crystal & case & method & remark & result \\
\hline
amorphous 3:2:1 indium-gallium-zinc oxide & O atom (bonded to 1 In and 2 Ga; 2.59 Å from the defect) at an O vacancy holding one H (charge -1; as H on metal; the missing O was bonded to 1 In, 1 Ga and 1 Zn; nearest metals Zn at 1.9 Å, Ga at 1.9 Å, In at 2.2 Å, Ga at 3.2 Å and In at 3.7 Å) & HSE06 on r2SCAN geometries & such values missed their lab check; a learned potential made the glass; metals trap two of the electrons, and in HSE06 such forms are almost never as stable as charge +1 & quadrupole coupling C_Q of ¹⁷O 5.80 MHz \\
amorphous 2:1:3 indium-gallium-zinc oxide & O atom (bonded to 1 In and 2 Ga; 3.38 Å from the defect) at an O vacancy holding one H (charge +1; as H on metal; the missing O was bonded to 3 In; nearest metals In at 2.1 Å, In at 2.2 Å, In at 2.6 Å, Ga at 2.7 Å and Ga at 3.2 Å) & r2SCAN meta-GGA & such values missed their lab check; a learned potential made the glass & quadrupole coupling C_Q of ¹⁷O 4.10 MHz; field-gradient asymmetry η 0.25 \\
amorphous oxide of In and Ga in the atomic ratio 1:5 & O atom (bonded to 3 Ga; 3.33 Å from the defect) at an O vacancy holding one H (charge +1; as H on metal; the missing O was bonded to 3 Ga; nearest metals Ga at 1.8 Å, Ga at 1.9 Å, Ga at 2.2 Å, Ga at 3.6 Å and Ga at 3.8 Å) & r2SCAN meta-GGA & such values missed their lab check; a learned potential made the glass & quadrupole coupling C_Q of ¹⁷O 5.84 MHz; field-gradient asymmetry η 0.34 \\
a-InGaZnO₄ (cooling rate 270 K/ps) & O atom (bonded to 2 In and 1 Ga; to 2 In, 1 Ga and 1 Zn without the defect; 3.70 Å from the defect) at an O vacancy (charge +2; the missing O was bonded to 1 In and 2 Ga; nearest metals Ga at 2.0 Å, In at 2.1 Å, In at 2.8 Å, Ga at 3.0 Å and Ga at 3.1 Å) & HSE06 on r2SCAN geometries & such values missed their lab check; a learned potential made the glass & quadrupole coupling C_Q of ¹⁷O 4.85 MHz \\
amorphous oxide of Ga and Zn in the atomic ratio 2:1 & O atom (bonded to 3 Ga and 1 Zn; 2.96 Å from the defect) at an O vacancy with one H 2.0 Å away (charge -1; as H on metal; the missing O was bonded to 2 Ga and 2 Zn; the metals nearest to the vacant site are Ga at 1.5 Å, Zn at 1.6 Å, Ga at 2.0 Å, Zn at 2.7 Å and Zn at 2.8 Å) & r2SCAN meta-GGA & such values missed their lab check; a learned potential made the glass; metals trap two of the electrons & quadrupole coupling C_Q of ¹⁷O -2.01 MHz; field-gradient asymmetry η 0.88 \\
amorphous 1:4:1 indium-gallium-zinc oxide & O atom (bonded to 2 Ga and 1 Zn; 3.96 Å from the defect) at an O vacancy with one H 2.5 Å away (charge +1; as H on metal; the missing O was bonded to 3 Ga; the metals nearest to the vacant site are Ga at 1.8 Å, Ga at 2.2 Å, Ga at 2.3 Å, Zn at 2.8 Å and Ga at 3.1 Å) & HSE06 on r2SCAN geometries & such values missed their lab check; a learned potential made the glass & quadrupole coupling C_Q of ¹⁷O -5.09 MHz \\
amorphous oxide of In and Ga in the atomic ratio 1:2 & O atom (bonded to 3 Ga at 1.83 to 2.00 Å), pristine, quenched model 3 & r2SCAN meta-GGA & such values missed their lab check; a learned potential made the glass & quadrupole coupling C_Q of ¹⁷O 5.60 MHz; field-gradient asymmetry η 0.42 \\
amorphous oxide of Ga and Zn in the atomic ratio 5:1 & O atom (bonded to 3 Ga and 1 Zn at 1.86 to 2.10 Å), pristine, quenched model 8 & HSE06 on r2SCAN geometries & such values missed their lab check; a learned potential made the glass & quadrupole coupling C_Q of ¹⁷O -3.56 MHz \\
amorphous 2:3:1 indium-gallium-zinc oxide & O atom (bonded to 2 In and 1 Ga; 3.29 Å from the defect) at an O vacancy (charge 0; the missing O was bonded to 1 In and 2 Ga; nearest metals Ga at 1.6 Å, In at 1.7 Å, Ga at 2.8 Å, Ga at 3.2 Å and Ga at 3.6 Å) & LAK on r2SCAN geometries & such values missed their lab check; a learned potential made the glass; includes a lasting rearrangement of the glass & quadrupole coupling C_Q of ¹⁷O 4.34 MHz \\
amorphous In-Ga-Zn oxide (In:Ga:Zn = 3:1:1) & O atom (bonded to 1 In and 3 Zn; 2.62 Å from the defect) at interstitial H (charge -1; as H on metal; nearest metals Zn at 1.6 Å, In at 1.9 Å, In at 2.3 Å, Zn at 3.0 Å and Zn at 3.5 Å) & LAK on r2SCAN geometries & such values missed their lab check; a learned potential made the glass; usually not the lowest form at this charge & quadrupole coupling C_Q of ¹⁷O -0.63 MHz \\
amorphous In2O3 & O atom (bonded to 4 In; 3.74 Å from the defect) at interstitial H (charge +1; as a hydroxyl; nearest metals In at 2.6 Å, In at 2.6 Å, In at 2.6 Å, In at 2.7 Å and In at 2.8 Å) & r2SCAN meta-GGA & such values missed their lab check; a learned potential made the glass & quadrupole coupling C_Q of ¹⁷O 1.50 MHz; field-gradient asymmetry η 0.45 \\
amorphous Ga₂O₃ & O atom (bonded to 3 Ga; 2.46 Å from the defect) at an O vacancy holding one H (charge +1; as H on metal; the missing O was bonded to 3 Ga; nearest metals Ga at 1.8 Å, Ga at 2.1 Å, Ga at 2.4 Å, Ga at 3.2 Å and Ga at 3.5 Å) & HSE06 on r2SCAN geometries & such values missed their lab check; a learned potential made the glass & quadrupole coupling C_Q of ¹⁷O 6.04 MHz \\